{"formula": "WMoS3Se", "sg": "Pm", "case": "sheet, 1 layer", "xc": "PBE+D3(BJ)", "remark": "doubtful", "E_vac − E_CBM [eV]": 4.03}
{"formula": "ordered Hg0.5Zn0.5Se", "sg": "P3m1, No. 156", "case": "(11-20) slab, 8.3 Å thick layer", "xc": "LAK", "remark": "doubtful: it includes the strain energy of another functional's geometry", "E_surf [J/m²]": 0.20}
{"formula": "Pt3 S2 Se4", "sg": "C2/m, No. 12", "xc": "LDA", "remark": "doubtful", "electronic density of states near the Fermi level (within about 0.2 eV) [states/eV per atom]": 0.201}
{"formula": "Cu3 S3 Se1 Ta1", "sg": "R3m, No. 160", "xc": "PBEsol", "electron effective mass m* [m0]": 1.21}